- H-covered Si(001)-2×1, band of the Si-H stretch of SiH bonded to two Si (one mode per cell) at the reacting site after the step H* + H* → H2(g) (with both atoms from the first of two neighbouring top atoms that aren't dimerised (SiH-H and SiH-H); each site atom also has an outer H), 2.4 nm² cell: r²SCAN+rVV10 (remark: the product may have lower forms) average length of the bonds undergoing the stretching vibration 1.492 Å, Cartesian IFC between the bonded atoms in the bond direction 16.2 eV/Å²
- monoclinic ZrO2, Zr-site Os, N↑ − N↓ equivalent to 1 μB at q = -1 and 0 μB at q = -2: DD-r²SCAN (2-/-) thermodynamic transition level above the valence band edge 4.90 eV, (2-/-) thermodynamic transition level below the conduction band edge 1.11 eV
- OH-terminated amorphous HfO2 (6.7 OH nm⁻²), surface Hf atom (bonded to 6 O, and to N of the adsorbate; 3.2 Å below the adsorbate-free surface's top heavy atom) beside intact adsorbed pyridine, areal coverage of 0.84 per square nanometer: PBEsol ΔSCF on r²SCAN+rVV10 geometries (remark: its lab check passed, but had no case like this; one small patch, and a learned potential made the glass; its calibration, in a metal, may not carry over; less sure for a transition metal in a compound) Hf 4f7/2 core ionization energy (relative to the vacuum level of the surface with no adsorbate, calibrated using one experimental peak) 20.42 eV
- (0001) surface of β-Si3N4 covered by 6.0 NH2 and 6.0 NH per nm², reaction N-Hf(NH2)(NEtMe)2* + NH3 → N-Hf(NH2)2(NEtMe)* + HNEtMe (co-reactant's ligand exchange; following N-H* + Hf(NEtMe)4 → N-Hf(NEtMe)3* + HNEtMe and then N-Hf(NEtMe)3* + NH3 → N-Hf(NH2)(NEtMe)2* + HNEtMe; the grafted Hf is bonded to one NH and one NH2 of the surface), A = 1.50 nm² per surface cell: rev-vdW-DF2//r²SCAN+rVV10 (remark: not checked against measurements) binding energy before reaction (negative if bound) -0.53 eV, E(separated products) − E(separated reactants) 0.35 eV, reaction energy at the most stable site found, from separated reactants to separated products 0.22 eV, E_rxn with the gaseous product still adsorbed, relative to the separated reactants -0.09 eV, energy of desorption of the gaseous product 0.44 eV
- isolated Ir⁰–Tl⁰ atom pair, lowest-lying state found, unrestricted orbitals: scalar-relativistic r²SCAN number of spin-up minus spin-down electrons with the atoms 1.1 Å apart 0.00, number of spin-up minus spin-down electrons with the atoms 1.2 Å apart 0.00, number of spin-up minus spin-down electrons with the atoms 1.3 Å apart 0.00, number of spin-up minus spin-down electrons with the atoms 1.4 Å apart 0.00, number of spin-up minus spin-down electrons with the atoms 1.5 Å apart 0.00, number of spin-up minus spin-down electrons with the atoms 1.6 Å apart 0.00
- TiTaN2 (I41/amd, no. 141), Ta-site Co, ordered alloy: PBEsol on r²SCAN geometries (remark: not checked against measurements) Co impurity formation energy, referenced to bulk Co and bulk Ta 2.83 eV
- TiSi2 (Fddd), (113) surface, outer planes as cut: Si/Si/Si/Si at depths of 0.0/0.6/0.8/1.4 Å, axes: 4.8 × 8.3 × 8.5 Å: r²SCAN+rVV10//rev-vdW-DF2 (remark: not checked against measurements) work function φ 4.92 eV [experiment: TiSi2 (Fddd): work function 4 eV]
- Si(001) 2x1 (rest of the surface covered with Cl), reaction Br* + H* → HBr(g) (recombinative desorption) at the two atoms of one dimer (Ge-Br and Ge-H), in-plane supercell area of 2.36 nm²: HSE06-D3(BJ)//r²SCAN+rVV10 with a ωB97M-V cluster correction (remark: r2SCAN+rVV10 missed its lab check on barriers) reaction barrier 1.86 eV, back-reaction barrier from the surface-bound products 0.23 eV, effective activation barrier E_eff (maximum height of any state above any preceding state, desorption included) 2.34 eV
- gaseous PH(tBu)⁻, singlet, anion of: (tert-butyl)hydridophosphorus: ωB97X-D3(BJ) q_Hirshfeld(P) -0.53 e, net Hirshfeld charge on the single-atom hydrogen ligand of the central phosphorus -0.08 e, Hirshfeld charge on the tert-butyl group -0.39 e
- M-phase (P21/c) HfO2 (-111) film with 6 layers of metal ions and vacuum on both sides, clean surfaces, 2 Dy substituting for Hf and 1 O vacancy per 44 Å² cell, dopants in the subsurface (second) cation layer: PBEsol on r²SCAN+rVV10 geometries (remark: not checked against measurements) solution energy (taking up bixbyite Dy2O3 and giving off monoclinic HfO2) 0.431 eV per Dy, vacuum-level step change ΔΔE_vac (doped minus undoped, dopant side minus opposite side) -0.08 eV
- (110) face of rutile TiO2 without adsorbates, etch step *OH + *OH → *O + H2O(g) (H2O forming from OH and a neighbouring OH; once the site has reacted with 2 HF), surface area of 1.15 nm² per cell: r²SCAN+rVV10 (remark: not checked against measurements; sensitive to the slab's thickness; the initial surface may have a lower form) reaction energy including product desorption 2.21 eV, energy of reaction to the adsorbed products, desorption energy not included 0.51 eV
- clean TiN (100) facet, reaction Ru(tmm)(CO)3 → Ru(tmm)(CO)2* + CO* (Ru(tmm)(CO)3 = tricarbonyl(trimethylenemethane)ruthenium) at a full inhibitor layer of acetylacetone (enol) (bound by Hacac → C5H7O2* + ½ H2; 3.4 per nm²), in-plane cell area 1.78 nm², pressure of the gas 10 Pa: transition-state theory on optB88-vdW//r²SCAN+rVV10 (remark: not checked against measurements; from a constrained structure, not a true saddle; with estimated vibrations) decadic logarithm of the reaction probability per incident molecule at 250 °C -33.6